Compound	Space group	Case	Method	Remark	Total spin magnetic moment of the cell [μB]	Highest spin magnetic moment among all atomic sites [μB]
Li3BS3	Pnma	neutral Li vacancy (site 2 of 2), 28-atom cell	PBEsol	-	0.921	0.167
HfSnO4	Cmmm	neutral Hf vacancy, 24-atom cell	LDA	doubtful: the moment doesn't fit the electron count, so bands are partly filled on this k-mesh	3.737	0.702
α-BiFeO3	-	Sn_Bi, site fraction 1/6	PBEsol	doubtful	0.011	3.622
trigonal Al6PAs2Sb3	P3m1, #156	V_Sb⁰ (site 2 of 3), simulation box of 48 atoms	B3LYP	doubtful	0.500	0.036
monoclinic In3Ga2As3Sb2	Cm, #8	In_Sb⁰ (next to 4 In), simulation box of 30 atoms	PBEsol	doubtful	0.444	0.061
AlN	Fm-3m	Sn substituting for Al, 1 in 16	PBE	doubtful: the moment doesn't fit the electron count, so bands are partly filled on this k-mesh	0.594	0.120
triclinic Si5Ge7N16	P1, #1	C_N (site 10 of 16), site fraction 1/16	r²SCAN	-	1	0.412
monoclinic GeSi5N8	Pm, #6	S_N (site 1 of 8), site fraction 1/16	PBE	-	1	0.307
quartz (SiO2)	P3_121, #152	B_Si, site fraction 1/9	PBE	-	1	0.219
rhombohedral MnNiTi2O6	R3, #146	Cu_Ni, site fraction 1/4	PBE	-	13	3.738
GaAl3As2SbP	Pm	neutral Al vacancy (next to 3 As and 1 Sb), 32-atom cell	LDA	doubtful	0.000	0.000
hexagonal Co3Zn2O8	P6_3mc, #186	Mg_Zn (4-fold site), site fraction 1/4	LDA+U	-	5.997	0.756